First-principles data

We ran LDA on bilayer α-In<sub>2</sub>Se<sub>3</sub> with AbBcA BaCcB stacking (tetrahedral sides facing away from each other) (bottom-up stacking notation, uppercase anions) (remark: not checked against measurements; a layer's own planes slip at some shifts, so it may keep its form only by symmetry) and found that its d<sub>int</sub> (distance between the layers' facing atomic planes) is 2.793 Å, its potential step (top vacuum minus bottom vacuum) is 40.7 mV, its ω<sub>shear</sub> (rigid layers) is 13.8 cm-1, its rigid-layer breathing mode frequency is 23.4 cm-1 and its interlayer electrostatic potential difference (top minus bottom, averaged over each layer's atoms) is 41.4 mV. When 2L MoSe<sub>2</sub> (3R, AbA/BcB) (out-of-plane pressure of 2 GPa, stacking labeled bottom to top, anions in uppercase) is calculated with LDA (remark: not checked against measurements), the d<sub>int</sub> (distance between the layers' facing atomic planes) is 2.848 Å, the potential step (top vacuum minus bottom vacuum) is -96.0 mV, the ω<sub>shear</sub> (rigid layers) is 26.1 cm-1, the rigid-layer breathing mode frequency is 41.6 cm-1, the VB splitting at K (top two bands) is 110 meV and the interlayer electrostatic potential difference (top minus bottom, averaged over each layer's atoms) is -90.4 mV.